* KLaC2O6 (No. 31): SevenNet-0 (machine-learned potential) bulk modulus B0 41 GPa
* SnGe2SeTe2 (No. 156): PET-OMat-S (machine-learned potential) bulk modulus B0 30 GPa
* Mg3CdO4 (Pm-3m): DFT-PBE bulk modulus B0 143 GPa
* Ga2AlP2Sb (P3m1): DFT-PBEsol bulk modulus B0 71 GPa
* AlB3P4 (P-43m): DFT-PBE bulk modulus B0 129 GPa
* Sn2BiSb3Te8 (Pm): MACE-MPA-0 (machine-learned potential) bulk modulus B0 34 GPa
* Cs2Pd3S4 (No. 69): DFT-PBEsol bulk modulus B0 23 GPa
* HgZnSeTe (P3m1): PET-OMAD-S (machine-learned potential) bulk modulus B0 49 GPa